{"formula": "AgInS2", "sg": "R-3m, #166", "xc": "an independent-particle absorption spectrum (r2SCAN+rVV10, shifted to HSE06's gap)", "calculated optical absorption edge minus bandgap [eV]": 0.92, "589 nm birefringence": 0.178, "n at 589 nm": 2.67, "observed": "AgInS2 (chalcopyrite, I-42d): refractive index = 2.5"}
{"formula": "K2NiTe2", "sg": "Immm", "xc": "an independent-particle absorption spectrum (r2SCAN+rVV10, shifted to HSE06's gap)", "calculated optical absorption edge minus bandgap [eV]": 1.44, "589 nm birefringence": 1.116, "n at 589 nm": 2.71}
{"formula": "Cs8NaYZr3As8", "sg": "P222, #16", "xc": "an independent-particle absorption spectrum (r2SCAN, shifted to HSE06's gap)", "calculated optical absorption edge minus bandgap [eV]": 0.04}
{"formula": "MnZnAl3Sb3Te2", "sg": "R3m, #160", "case": "gap: HSE06, wavelength: 248, thickness: 500", "xc": "an independent-particle absorption spectrum (r2SCAN+rVV10, shifted to HSE06's gap)", "calculated optical absorption edge minus bandgap [eV]": 0.51, "n at 248 nm": 2.46, "248 nm birefringence": 0.147}
{"formula": "RbBaTiNbO6", "sg": "P4mm, #99", "xc": "an independent-particle absorption spectrum (r2SCAN+rVV10, shifted to HSE06's gap)", "calculated optical absorption edge minus bandgap [eV]": 1.42, "589 nm birefringence": 0.110, "n at 589 nm": 2.32}
{"formula": "Ge2SiH2SeCl2", "sg": "P21/c, #14", "xc": "an independent-particle absorption spectrum (r2SCAN, shifted to HSE06's gap)", "calculated optical absorption edge minus bandgap [eV]": 0.00, "589 nm birefringence": 0.605, "n at 589 nm": 2.37}
{"formula": "Ta2O3Br3", "sg": "Pmmm, #47", "case": "gap: G0W0, wavelength: 589, thickness: 500", "xc": "an independent-particle absorption spectrum (r2SCAN, shifted to G0W0's gap)", "calculated optical absorption edge minus bandgap [eV]": 0.12, "n at 589 nm": 2.04, "589 nm birefringence": 0.236}
{"formula": "Tl4CdNb2O8", "sg": "P-4, #81", "xc": "an independent-particle absorption spectrum (r2SCAN, shifted to HSE06's gap)", "calculated optical absorption edge minus bandgap [eV]": 0.23, "589 nm birefringence": 0.150, "n at 589 nm": 2.02}
{"formula": "ZnAl2Se3", "sg": "P3m1, #156", "xc": "an independent-particle absorption spectrum (r2SCAN, shifted to HSE06's gap)", "calculated optical absorption edge minus bandgap [eV]": 0.61, "589 nm birefringence": 0.239, "n at 589 nm": 2.82}
{"formula": "Na4CaBi2", "sg": "R-3m, #166", "xc": "an independent-particle absorption spectrum (r2SCAN, shifted to HSE06+D3's gap)", "calculated optical absorption edge minus bandgap [eV]": 0.27}
{"formula": "Si3O2F6", "sg": "C2/c, #15", "xc": "an independent-particle absorption spectrum (r2SCAN, shifted to HSE06's gap)", "calculated optical absorption edge minus bandgap [eV]": 0.00, "589 nm birefringence": 0.603, "n at 589 nm": 1.61}
{"formula": "InS", "sg": "P63/mmc, #194", "xc": "an independent-particle absorption spectrum (r2SCAN+rVV10, shifted to HSE06's gap)", "calculated optical absorption edge minus bandgap [eV]": 0.09, "589 nm birefringence": 0.210, "n at 589 nm": 2.79}
{"formula": "CaNb2O4", "sg": "Pbcm, #57", "xc": "an independent-particle absorption spectrum (r2SCAN, shifted to HSE06's gap)", "calculated optical absorption edge minus bandgap [eV]": 0.21, "589 nm birefringence": 1.278, "n at 589 nm": 3.09}
{"formula": "La2ZnO4", "sg": "Pnma, #62", "xc": "an independent-particle absorption spectrum (r2SCAN, shifted to HSE06's gap)", "calculated optical absorption edge minus bandgap [eV]": 0.23, "589 nm birefringence": 0.025, "n at 589 nm": 1.95}
{"formula": "Ga3AlSb4", "sg": "I-42m", "xc": "an independent-particle absorption spectrum (r2SCAN+rVV10, shifted to G0W0's gap)", "calculated optical absorption edge minus bandgap [eV]": 0.11, "589 nm birefringence": 0.006, "n at 589 nm": 4.55}
{"formula": "Mn3Fe5O12", "sg": "R-3, #148", "case": "gap: own, wavelength: 589, thickness: 500", "xc": "r2SCAN+U", "calculated optical absorption edge minus bandgap [eV]": 0.06, "calculated EP at the smallest direct gap [eV]": 0.00, "n at 589 nm": 2.84, "589 nm birefringence": 0.245}
{"formula": "ZnBe4(CN2)5", "sg": "I-4", "case": "gap: HSE06, wavelength: 355, thickness: 500", "xc": "an independent-particle absorption spectrum (r2SCAN, shifted to HSE06's gap)", "calculated optical absorption edge minus bandgap [eV]": 0.47, "n at 355 nm": 2.03, "355 nm birefringence": 0.910}
{"formula": "tetragonal ZrOS", "sg": "P4/nmm, #129", "case": "gap: G0W0, wavelength: 193, thickness: 500", "xc": "an independent-particle absorption spectrum (r2SCAN, shifted to G0W0's gap)", "calculated optical absorption edge minus bandgap [eV]": 0.77, "n at 193 nm": 2.73, "193 nm birefringence": 0.287}
{"formula": "LaMgZnNbN4", "sg": "P1, #1", "xc": "an independent-particle absorption spectrum (r2SCAN, shifted to HSE06's gap)", "calculated optical absorption edge minus bandgap [eV]": 0.54, "589 nm birefringence": 0.035, "n at 589 nm": 2.64}
{"formula": "Sc3MoN4", "sg": "P2/c, #13", "case": "gap: HSE06, wavelength: 589, thickness: 500", "xc": "an independent-particle absorption spectrum (r2SCAN, shifted to HSE06's gap)", "calculated optical absorption edge minus bandgap [eV]": 0.44, "n at 589 nm": 5.22, "589 nm birefringence": 2.120}
{"formula": "CdSn2GeSe4", "sg": "R3m, #160", "case": "gap: HSE06, wavelength: 589, thickness: 500", "xc": "an independent-particle absorption spectrum (r2SCAN, shifted to HSE06's gap)", "calculated optical absorption edge minus bandgap [eV]": 0.20, "n at 589 nm": 4.86, "589 nm birefringence": 1.370}
{"formula": "BaNbF7", "sg": "P21/m, #11", "case": "gap: HSE06, wavelength: 589, thickness: 500", "xc": "an independent-particle absorption spectrum (r2SCAN+rVV10, shifted to HSE06's gap)", "calculated optical absorption edge minus bandgap [eV]": 0.13, "n at 589 nm": 1.62, "589 nm birefringence": 0.015}
{"formula": "B3N2", "sg": "I-43d, #220", "xc": "an independent-particle absorption spectrum (r2SCAN, shifted to HSE06's gap)", "calculated optical absorption edge minus bandgap [eV]": 0.25, "589 nm birefringence": 0.000, "n at 589 nm": 2.27}
{"formula": "Ga4Ge2As4H5BrCl4", "sg": "P3m1", "xc": "an independent-particle absorption spectrum (r2SCAN, shifted to HSE06's gap)", "calculated optical absorption edge minus bandgap [eV]": 0.23, "589 nm birefringence": 0.676, "n at 589 nm": 2.62}